Calculated properties

* Ti3O (space group P312), r²SCAN geometry: PBEsol + Boltzmann transport with a constant mean free path (remark: the same calculation in r2SCAN missed its lab check; a component's sign depends on the scattering that is assumed) initial slope dρ_H/dB of the ordinary Hall resistivity for B ∥ a at 295 K (negative if electron-like) -6.74 ×10⁻¹⁰ m³/C, ordinary Hall coefficient R0 in the low-field limit (T = 295 K, H ∥ c, negative for electrons) 1.81 ×10⁻¹⁰ m³/C, orientationally averaged weak-field ordinary Hall coefficient at 295 K -3.89 ×10⁻¹⁰ m³/C
* a-SiO2 with an OH site density of 4.1 sites/nm², reaction O-H* + HfCl4 → O-HfCl3* + HCl at a full inhibitor layer of (3-aminopropyl)triethoxysilane (bound by APTES + H* → SiC7H18NO2* + C2H6O; 1.4 per nm²), supercell area of 1.45 nm²: r2SCAN+rVV10 (remark: not checked against measurements; from a constrained structure, not a true saddle; one patch of a glass that a learned potential made; the products lie above the transition state; the slab has a lower form) apparent barrier (transition state vs. separated reactants) -0.80 eV, increase in TS energy caused by the inhibitor, relative to the uninhibited surface, each at its best site -0.07 eV
* thermal atomic layer deposition of TaSi2 from TaI5 followed by SiH3Cl on the Si-terminated TaSi2(10-12) surface, doses: 10 Pa for 2 s then 100 Pa for 10 s, with 5 s purges: a mean-field microkinetic model on r2SCAN+rVV10//rev-vdW-DF2 (worse than guessing on published processes) (remark: this model missed its lab check; growth from the precursor alone may be false; saturation is unsure, as dense layers rebuild the surface; no growth of TaSi2; that may be false, as this functional puts deposition too far uphill; not yet steady) net growth per cycle (GPC) of Si at 100 °C 0.00 atoms/nm², net growth per cycle (GPC) of Ta at 100 °C 0.00 atoms/nm²
* beta-tungsten monoboride (space group Cmcm), r²SCAN geometry, c < a < b setting: r2SCAN+SOC ballistic conductance per unit area across the (111) plane 1.03 ×10¹⁵ S/m²
* polar orthorhombic (Pca21) Hf0.5Zr0.5O2 with Sc on 6.25% of the cation sites and compensating vacancies on 1.56% of the O sites, (001) film at +2% biaxial strain, one quasi-random Hf15Zr15Sc2O63 cell, uniform polarization reversal with the polar and spacer layers swapping roles: LDA (remark: not checked against measurements) ΔEsw (switching barrier) 23.6 meV per formula unit, energy offset of the reversed-polarization state from the starting state, without dopant migration 8.4 meV per formula unit, ½ΔP on switching, c-axis component 46.9 μC/cm²
* a-In-Zn-O (cation ratio In:Zn = 1:3), In atom (neighbours O at 2.13, 2.14, 2.16, 2.21, 2.22 and 2.38 Å; nearest metal Zn at 3.02 Å), melt-quench model no. 2, without defects: HSE06 ΔSCF on r2SCAN geometries (remark: not checked against measurements; a learned potential made the glass) In 3d core-level binding energy shift relative to the In average in the defect-free film -0.19 eV
* C_Si defect near the polar-face SiO2/4H-SiC interface, interface 2: SiO2 on C-face 4H-SiC(000-1), depth in SiC: 1.4 Å, nearest neighbors of site: 4 C: r2SCAN (remark: one site in one model; includes a wider rearrangement of the stack; the same calculation in HSE06 missed its lab check) U_eff (q = +1) -0.95 eV, U_eff (q = -1) -0.11 eV
* gas-phase negative ion formation via e⁻ + YOF → YO⁻ + F: ωB97M-V//ωB97X-D3(BJ) (remark: not checked against measurements) thermochemical threshold at 0 K 4.68 eV
* polar dissociation of an isolated InH2Cl molecule to InHCl⁺ and H⁻ by electron impact: r2SCAN-D4//ωB97X-D3(BJ) (remark: not checked against measurements) thermochemical threshold at 0 K 9.62 eV
* D03 LaMg3, r²SCAN geometry: r2SCAN+SOC + Boltzmann transport with a constant mean free path (remark: not checked against measurements) transverse Lorentz-force magnetoresistance Δρ/ρ (mean over three axes, B × MFP = 100 T nm) 0.45 %, transverse Lorentz-force magnetoresistance Δρ/ρ (mean over three axes, B × MFP = 1000 T nm) 22 %, orbital contribution to the longitudinal magnetoresistance at Bλ = 100 T nm, averaged over x, y and z 0.50 %, orbital contribution to the longitudinal magnetoresistance at Bλ = 1000 T nm, averaged over x, y and z 24 %
* gaseous AlCpH2, name: (cyclopentadienyl)dihydridoaluminium: ωB97M-V//ωB97X-D3(BJ) (remark: not checked against measurements) vertical ionization energy 8.52 eV, adiabatic ionization energy (AIE) 8.24 eV
* O at the asymmetric 104° grain boundary (2 -3 5)/(-1 0 -1) in MnP-type NiSi, lowest-energy configuration found, 3.16 solute atoms/nm²: PBEsol (remark: not checked against measurements; the solute changed the boundary's structure; may depend on the cell's size) mean segregation energy per solute atom (segregated state minus most stable site in bulk NiSi) -2.66 eV
* adsorbate-free Ir (111) facet, surface Ir atom (bonded to 9 Ir, and to Cl and Mo of the adsorbate; 0.1 Å above the adsorbate-free surface's top heavy atom; one of 2 alike) beside intact adsorbed MoCl5, coverage = 0.98/nm2: RPBE ΔSCF on r2SCAN+rVV10 geometries (remark: its lab check passed, but had no case like this; may be in another magnetic state) BE(Ir 4f7/2) relative to the Fermi edge with single-line experimental calibration 60.52 eV, Ir 4f7/2 core-level shift with respect to the substrate line -0.29 eV
* dissociation of SiH3N(C(CH3)(NCH3))(CH3)* into SiH2N(C(CH3)(NCH3))(CH3)* and H* on Co/Si-terminated CoSi(100): harmonic transition-state theory on RPBE//rev-vdW-DF2 (remark: it probably has a faster way to split) lg(k_fwd/s⁻¹) at 200 °C 12.9, lg(k_fwd/s⁻¹) at 300 °C 13.0, lg(k_fwd/s⁻¹) at 400 °C 13.0, log10 of the reverse reaction rate per site in s⁻¹ at unit coverages and 300 °C 11.1, log10 of the reaction probability per gas-surface collision at 300 °C 0.0
* a-In-Zn-O (cation ratio In:Zn = 1:1), O atom (bonded to 1 In and 3 Zn at 1.88 to 2.34 Å), melt-quench model no. 2, without defects: r2SCAN with semicore states (remark: such values missed their lab check; a learned potential made the glass) oxygen-17 quadrupolar coupling C_Q -1.65 MHz
* CH3OH adsorbate on IrSi(011) with Si termination, indexed with axes b < a < c: r2SCAN+rVV10//rev-vdW-DF2 (remark: the same calculation in rev-vdW-DF2 missed its lab check on binding energies) free energy of adsorption with harmonic vibrational contributions at 200 °C and 10 Pa 0.02 eV, free energy of adsorption with harmonic vibrational contributions at 300 °C and 10 Pa 0.26 eV, free energy of adsorption with harmonic vibrational contributions at 400 °C and 10 Pa 0.50 eV
* bare Ru(0001), (cyclopentadienyl)trimethoxohafnium adsorbed on a full inhibitor layer of bis(dimethylamino)dimethylsilane (bound by SiMe2(NMe2)2 → SiC6H17N2* + ½ H2; 1.9 per nm²), less one molecule per cell,, 1.57 nm² cell: r2SCAN+rVV10 (remark: not checked against measurements) molecular adsorption energy (negative if bound) -1.68 eV
* Be–Mn pair (neutral atoms, isolated), most stable electronic state found: scalar-relativistic r2SCAN E_HOMO at R = 1.4 Å -4.79 eV, E_HOMO at R = 1.5 Å -4.36 eV, E_HOMO at R = 1.6 Å -4.05 eV, E_HOMO at R = 1.8 Å -4.18 eV, E_HOMO at R = 2 Å -3.75 eV, E_HOMO at R = 2.2 Å -3.42 eV
* wurtzite gallium nitride, pair made of a Ga-site vacancy and an As-for-N substitution (VGa–AsN), lowest-energy structure taken separately for each charge: r2SCAN (remark: not checked against measurements) relaxation volume (charge state -2, electron reservoir at the VBM) 9.2 Å³, relaxation volume at charge -2, Fermi level at the bottom of the conduction band -2.2 Å³, dΔE_f/dε for (001) in-plane biaxial strain (positive in tension), q = -2, εF = 0 at the VBM -60 meV/%, strain sensitivity of the defect formation energy under [100] uniaxial tensile stress, signed minimum over orientations (q = -2, Fermi level at VBM) -79 meV/%, maximum strain derivative of the defect formation energy over orientations, uniaxial tension along [100], charge state -2, Fermi level at the VBM 9 meV/%
* gaseous Si5H12⁺, doublet, cation of: neopentasilane: ωB97X-D3(BJ) Hirshfeld charge of the central Si atom 0.10 e, least positive Hirshfeld charge on one silyl ligand 0.18 e, most positive Hirshfeld charge on one silyl ligand 0.27 e, Hirshfeld spin population on the central Si atom 0.40, lowest Hirshfeld spin population on one silyl ligand 0.03, highest Hirshfeld spin population on one silyl ligand 0.27
* antipolar Pbca phase of Hf0.5Zr0.5O2, on a (001) polar-phase template at +1% epitaxial strain, in its own energetically favored orientation, one Hf16Zr16O64 quasirandom configuration: HSE06 on r2SCAN+rVV10 geometries (remark: not checked against measurements) relative energy (polar Pca2_1 film = 0) -10.7 meV per formula unit
* polar Pca2₁ ZrO2 with cation-site fractions of 6.25% La and 6.25% Ta, (001) thin film under +2% biaxial strain, one quasirandom Zr28La2Ta2O64 supercell: r2SCAN+rVV10 (remark: not checked against measurements) calculated band gap Eg (counting any defect levels) 4.14 eV
* CH3C(CH)CH* → CH2C(CH)CH* + H* on the Si-terminated (10-11) surface of hexagonal MoSi2: rev-vdW-DF2 (remark: not checked against measurements) energy of reaction with all species adsorbed separately 0.22 eV
* the gas-phase reaction VPhCl3 → VCl3 + Ph: ωB97M(2)//PBE0-D3(BJ) (remark: not checked against measurements) BDE at 298 K 238.0 kJ mol⁻¹
* InGaZnO4 (amorphous, quench rate = 3 K/ps), O atom (bonded to 1 In, 2 Ga and 1 Zn; 2.54 Å from the defect) at an O vacancy holding two H (charge 0; as two H on metals; the missing O was bonded to 3 In and 1 Zn; nearest metals Zn at 1.9 Å, In at 2.2 Å, In at 2.2 Å, In at 2.3 Å and Ga at 3.1 Å): LAK on r2SCAN geometries (remark: such values missed their lab check; a learned potential made the glass) oxygen-17 quadrupolar coupling C_Q 2.87 MHz
* Ag(111) (clean surface), ordered monolayer of the phosphonic acid C12H27O3P (R-PO(OH)2 → RPO3H* + ½ H2, R = dodecyl), 1-molecule cell, 3.47 molecules/nm²: rev-vdW-DF2 (remark: not checked against measurements) per-molecule reaction energy ΔEr (from the uncoated surface and gaseous reactant, ΔEr < 0 favorable) -1.99 eV, monolayer formation energy per unit area from the uncoated surface and the gas (negative if favourable) -6.9 eV/nm², work function Φ of the uncoated substrate 4.81 eV
* Ti5Si3 (space group P63/mcm), (10-10) surface, outer planes as cut: Ti2/Ti2/Ti2Si2/Ti2 at depths of 0.0/0.5/2.2/3.8 Å: RPBE//rev-vdW-DF2 (remark: not checked against measurements) surface energy σ (at mid-range chemical potentials) 2.81 J/m^2
* one Ru atom on free-standing monolayer 1H-MoS2 with two S vacancies, one in each face and as close as they can be, at 2% biaxial tension: HSE06+rVV10 on r2SCAN+rVV10 geometries (remark: the same calculation in r2SCAN+rVV10 missed its lab check) binding energy at the most stable site, relative to the free atom (positive = bound) 4.76 eV, ETS (through-sheet penetration, free atom = 0) -3.39 eV, most favorable site energy, adatom on the perfect sheet as reference -2.14 eV, energy at the through-sheet saddle point with respect to an adatom on the defect-free sheet -0.77 eV
* ZrCl4 adsorbed on fluorinated bixbyite Y2O3(111), with 3.1 bridging F per nm², coverage 0.52 per nm², intact: ωB97M-V//r2SCAN+rVV10 (remark: not checked against measurements; partly dissociated, with a bond stretched by over 18%; at best metastable, as a reacted form is lower in r2SCAN+rVV10) E_slab+ads − E_slab − E_ads,free -3.41 eV
* gaseous SiF2ClI, name: chlorodifluoroiodosilane: CCSD(T)//ωB97X-D3(BJ) (remark: not checked against measurements) adiabatic electron affinity EA_ad 0.90 eV, vertical photodetachment energy of the anion 2.64 eV
* otherwise H-covered Ge(001)-2×1, with its top layer of Si, reaction Cl* + H* → HCl(g) (recombinative desorption) at neighbouring atoms of two dimers in one row (Si-Cl and Si-H), 2.56 nm² cell: RPBE//r2SCAN+rVV10 (remark: r2SCAN+rVV10 missed its lab check on barriers; a state with two lone dangling bonds may have a lower, spin-polarized form; the saddle may be that of another motion) activation energy Ea 2.61 eV, reverse activation energy from the adsorbed products -0.04 eV, Ea,overall incl. desorption (largest energy increase from any state to a later one) 2.72 eV
* TaC (tantalum carbide) (space group Fm-3m), S randomly substituted for C, concentration 6% on the carbon sublattice, 2.9 per 100 sites overall: r2SCAN on PBEsol geometries approximate percentage of the projected density of states at EF on Ta atoms 86 %, approximate percentage of the projected density of states at EF on C atoms 14 %, approximate percentage of the projected density of states at EF on S atoms 1 %